Calculated properties

| compound | case | functional | remark | thermodynamic energy threshold E_thr at 0 K [eV] |
|---|---|---|---|---|
| the gas-phase dissociative ionization e⁻ + GaCl(OiPr) → GaCl + OiPr⁺ (rearranged) + 2 e⁻ | - | PBE0-D3(BJ)//ωB97X-D3(BJ) | not checked against measurements | 7.15 |
| the gas-phase ion-pair formation e⁻ + Ir(hfac)(CO)2 → Ir(hfac)(CO)⁻ + CO⁺ + e⁻ | hfac: hexafluoroacetylacetonato | PBE0-D3(BJ)//ωB97X-D3(BJ) | not checked against measurements | 14.65 |
| gas-phase DI channel e⁻ + VO(NH₂)₂ → 2e⁻ + V(NH₂)₂⁺ + O | - | PBE0-D3(BJ)//ωB97X-D3(BJ) | not checked against measurements | 13.26 |
| gas-phase dissociative electron attachment e⁻ + Hdmamp → (CH3)2NCH2C(CH3)2⁻ + OH | parent molecule: 1-dimethylamino-2-methyl-2-propanol | B2GP-PLYP-D3(BJ)//ωB97X-D3(BJ) | not checked against measurements | 3.84 |
| gas-phase dissociative electron attachment e⁻ + SiMe(OH)2 → SiMe(OH) + OH⁻ | - | CCSD(T)//ωB97X-D3(BJ) | not checked against measurements | 2.12 |
| the gas-phase dissociative ionization e⁻ + MoO2(acac) → MoO2 + acac⁺ (rearranged) + 2 e⁻ | acac: acetylacetonato | r2SCAN-D4//ωB97X-D3(BJ) | not checked against measurements | 13.58 |
| gas-phase DI channel e⁻ + CHFI₂ → 2e⁻ + CFI₂⁺ + H | - | PBE0-D3(BJ)//ωB97X-D3(BJ) | - | 11.54 |
| gas-phase ion-pair formation e⁻ + Rh(C5Me5)(C2H4) → Rh(C2H4)⁺ + C5Me5⁻ + e⁻ | - | r2SCAN-D4//ωB97X-D3(BJ) | not checked against measurements | 9.29 |